Simulation summary

monoclinic ordered Sn2PbSe1.5Te1.5 in #10, at 2 GPa by r²SCAN → unit-cell edge length a 7.522 Å, unit cell dimension b 4.367 Å, lattice parameter c 10.72 Å, density 7.114 g cm⁻³, mean NN distance 3.039 Å, average Pb-site bond length (6 nearest neighbors) 3.132 Å
CuAlSSe in C2 by HSE06 → unit-cell edge length a 7.756 Å, unit cell dimension b 10.75 Å, lattice parameter c 5.471 Å, density 4.136 g cm⁻³, mean NN distance 2.319 Å
orthorhombic La6SiPb2 in #38 by SevenNet-l3i5 (machine-learned potential) (remark: doubtful) → arithmetic mean of the Voigt and Reuss shear moduli 10.88 GPa, aggregate Young's modulus Y (VRH) 30.05 GPa, νH 0.381, longitudinal sound velocity vl (polycrystalline) 2.820 km/s, polycrystalline shear wave velocity 1.235 km/s, elastic-constant Debye temperature TD 129.4 K
monoclinic arsenic triselenide (As2Se3) in #12, at 4.5 GPa by HSE06+D3 → maximum first-shell Se–neighbour separation r_max 2.728 Å, (V − V0)/V0 -12.25 %
C14H12Cl6Si2 in P-1 by DD-PBE0 → calculated energy gap 6.79 eV
monoclinic H3CdSCl3 in #6 by PET-MAD-S 1.6+D3(BJ) (machine-learned potential) → atomic volume 17.6 Å3/atom
monoclinic ordered Hf0.5Zr0.5N in #12, +1% biaxial strain in the (001) plane by WC → density of states within about 0.4 eV of the Fermi energy 0.308 states/eV per atom
monoclinic ZnPt2Si2 in #12 by LDA → density of states within about 0.2 eV of the Fermi energy 0.278 states/eV per atom, arithmetic mean of the Voigt and Reuss shear moduli 59.85 GPa, aggregate Young's modulus Y (VRH) 160.7 GPa, νH 0.342, longitudinal sound velocity vl (polycrystalline) 4.792 km/s, polycrystalline shear wave velocity 2.347 km/s
orthorhombic NiTa in #51 by HSE06 → density of states within about 0.4 eV of the Fermi energy 0.623 states/eV per atom
monoclinic ordered Cd0.6Zn0.4Se0.6Te0.2S0.2 in #8 by PBEsol → electron effective mass 0.07 m_0
BaPbHf2O6 in Fm-3m by HSE06 → calculated energy gap 4.40 eV
trigonal diphosphorus triselenide (P2Se3) in #164 by rev-vdW-DF2 → elastic stiffness constant C44 9.13 GPa, νH 0.277